Computed values

Calculations on one impact of a neutral 50 eV Ar atom on restructured form of amorphous SiO2 with F (perpendicular impact on a slab at 0 K, lateral offsets of 0.56 Å from F lying 1.4 Å below the uppermost host atom and 0.92 Å from Si lying 2.3 Å below it, depth negative above that atom) with r2SCAN molecular dynamics (remark: one trajectory, not a mean; a learned potential made the glass) yield a distance from the projectile to its nearest atom (at 0.8 fs) of 3.25 Å, a distance from the projectile to its nearest atom (at 5 fs) of 2.61 Å, a distance from the projectile to its nearest atom (at 9.2 fs) of 1.99 Å, a distance from the projectile to its nearest atom (at 13.7 fs) of 1.49 Å, a distance from the projectile to its nearest atom (at 15.7 fs) of 1.41 Å and a distance from the projectile to its nearest atom (at 19.9 fs) of 1.67 Å.
With r2SCAN molecular dynamics, we obtain for one impact of a neutral 15 eV Ar atom on bare TiN(100) (incident along the normal, aimed at a point 0.1 Å from the middle of the widest gap between the top atoms, on a line that passes 1.40 Å from N at the top and 1.58 Å from N at the top, slab at 0 K, depths below the host's highest atom, negative above it) (remark: one trajectory, not a mean) a distance from the projectile to its nearest atom (at 66.1 fs) of 2.48 Å, a distance from the projectile to its nearest atom (at 85.8 fs) of 2.57 Å, a distance from the projectile to its nearest atom (at 102.6 fs) of 3.18 Å, a distance from the projectile to its nearest atom (at 116.6 fs) of 3.54 Å, a distance from the projectile to its nearest atom (at 130.7 fs) of 3.88 Å and a distance from the projectile to its nearest atom (at 144.7 fs) of 4.21 Å.
With r2SCAN molecular dynamics, we obtain for one impact of a neutral 25 eV Br atom on reconstructed β-Si3N4(0001) surface, free of adsorbates (θ = 0°, aim point 0.1 Å from the topmost Si, impact parameter 0.10 Å to an Si 0.6 Å below the top and 1.66 Å to an N at the top, T = 0 K, depth positive below the host's top atom, negative above) (remark: one trajectory, not a mean) a distance from the projectile to its nearest atom (at 68.2 fs) of 2.49 Å, a distance from the projectile to its nearest atom (at 106.8 fs) of 1.98 Å, a distance from the projectile to its nearest atom (at 136.5 fs) of 2.37 Å, a distance from the projectile to its nearest atom (at 164.2 fs) of 2.21 Å, a distance from the projectile to its nearest atom (at 228.3 fs) of 2.50 Å and a distance from the projectile to its nearest atom (at 269.9 fs) of 2.41 Å.